DFT results

Within DFT-r2SCAN, Cu₂ZnGeSe₂S₂ (space group C2, #5) is found to have a mass density of 5.04 g cm⁻³, a decomposition energy ΔE_d (compound minus competing phases) of 12 meV/atom and an E_coh per atom of 3.51 eV per atom.